| crystal | symmetry | case | functional | result |
|---|---|---|---|---|
| MoFe3B4 | P-1, triclinic | - | GGA-PBEsol | atomic volume 8.5 Å³ per atom |
| VNi2Si3 | R3m, rhombohedral | - | RPA@r²SCAN | formation energy per atom -0.27 eV per atom |
| Al6Se5S | P3m1, trigonal | (0001)-plane biaxial strain: +3%, cell clamped out of plane | rev-vdW-DF2 | calculated electronic band gap 1.11 eV |
| GeTe3 | P21/m, monoclinic | - | DFT-LDA | calculated electronic band gap 0.00 eV |
| Rb2LaInTe4 | P2/m | - | r²SCAN | avg. NN distance at the In site (6 neighbors) 3.087 Å |
| CsDyO2 | R-3m, rhombohedral | fixed RbDyO2 cell | HSE | net magnetization 1.25 Bohr magnetons per atom |
| KCO2H | Cmcm, orthorhombic | under biaxial strain of +1% in the (100) plane | HSE06+BSE | exciton binding energy (lowest direct state) 3.735 eV |
| La3Ga4Sn2 | C2/m | - | r²SCAN | cell parameter a 11.99 Å; b-axis lattice constant 4.405 Å; unit-cell parameter c 8.914 Å; D_calc 6.655 g/cm3; average distance from each atom to its closest neighbor 2.759 Å; conventional unit cell angle β 98.53 ° |
| CaRh3Sn2 | P6/mmm, hexagonal | - | r²SCAN+SOC | atomic volume 19.7 Å³ per atom |
| Hf7AlC2N2 | Pmm2 | -1.5% biaxial strain in the (001) plane | r²SCAN | cell parameter a 3.217 Å; b-axis lattice constant 7.471 Å; unit-cell parameter c 7.454 Å; D_calc 12.31 g/cm3; average distance from each atom to its closest neighbor 2.176 Å; smallest first-neighbour distance of aluminum 2.060 Å |
| Ac2HfN2Se2 | I4/mmm, tetragonal | - | r²SCAN | reciprocal of the direction-averaged inverse hole effective mass 0.366 mₑ; median optical excitation energy 5.892 eV |
| Ge3Si3N8 | R3, rhombohedral | - | r²SCAN | atomic volume 10.4 Å³ per atom |